Computed values

With r2SCAN, we obtain for Sc2ZrS3 (P63/mmc) a ΔHf of -1.95 eV per atom.